First-principles data

alpha-Al2O3 (R-3c), Mn on Al's site, charge -1, spin 5/2, about C3 symmetry, nucleus: O with 3 Al at 1.80 to 1.92 Å and 1 Mn at 1.99 Å, 1.99 Å from the atom with the most spin, mean of 3 alike by r²SCAN on HSE06 geometries => e²qQ/h for ¹⁷O 2.03 MHz, atomic spin population (Voronoi partitioning) 0.080 electrons
monoclinic hafnium oxide (P2₁/c), S_O-Ti_Hf associate, charge +1, spin 1/2, on the O site with 3 Hf at a mean 2.08 Å, about C1 symmetry, nucleus: O with 3 Hf at 2.07 to 2.13 Å, 3.05 Å from the atom with the most spin by r²SCAN on HSE06 geometries (remark: this charge is never the stable one) => e²qQ/h for ¹⁷O 1.67 MHz, atomic spin population (Voronoi partitioning) 0.028 electrons